## InCu3O2 (R-3m)
SevenNet-0 (machine-learned potential) results
remark: doubtful: it relaxed to a cell whose proportions differ from the given one's by over 8%
formation enthalpy: -0.53 eV/atom